W₃MoGe₃Si₅ [Cm], [001] axis strained by +1.6%, remaining dimensions unchanged by CHGNet 0.3.0 (machine-learned potential) -> elastic strain energy 1.218 meV/atom, tension-positive uniaxial stress 1.663 GPa
FePt3 [P4/mmm], +2.25% biaxial strain in the (001) plane, other dimensions held by CHGNet 0.3.0 (machine-learned potential) -> elastic strain energy 16.63 meV/atom, average in-plane stress (tensile positive) 7.365 GPa
Ag₄CuNiSn₂ [Pm], (010)-plane biaxial strain: -1.2% by PET-OMat-S (machine-learned potential) -> elastic strain energy 1.360 meV/atom, average in-plane stress (tensile positive) -1.043 GPa
MgCdHF3 [Cmcm], +1.5% biaxial strain in the (001) plane by PET-OMat-S (machine-learned potential) -> elastic strain energy 1.868 meV/atom, average in-plane stress (tensile positive) 1.523 GPa